DFT results

According to DFT (r2SCAN), SrRu2Ga2 (I4/mmm) has a formation enthalpy of -0.24 eV per atom.

At the hybrid DFT (HSE06) level, low-temperature monoclinic BaBiO3 (P21/c) shows a calculated band gap of 0.56 eV.

According to B1WC, HfSn2SSe5 (P3m1) (uniaxial [1-100] strain of -1.5%) has a calculated band gap of 1.32 eV.

At the MACE-MPA-0 (machine-learned potential) level, LaAu7O12 (Im-3) shows a formation enthalpy of -0.57 eV per atom.

At the optB88-vdW level, Ti3Pt (Pm-3n) (+1.5% shear strain between [110] and [001]) shows a density of states within about 0.2 eV of the Fermi energy of 1.298 states/eV per atom.

At the DFT-PBEsol level, Zr4NbCN4 (R3m) (+2.4% biaxial strain in the (0001) plane) (remark: doubtful: the k-mesh, or the interpolation on it, may be too coarse) shows a density of states within about 0.2 eV of the Fermi energy of 0.330 states/eV per atom.

At the DFT (LDA) level, NaBrF6 (R-3m) shows a formation enthalpy of -1.65 eV per atom.

According to hybrid DFT (HSE06), hexagonal Laves phase Mn2Co3Ge (P6_3/mmc) ((11-20) in-plane biaxial strain of -1.5%) has an atomic volume of 13.2 Å^3/atom.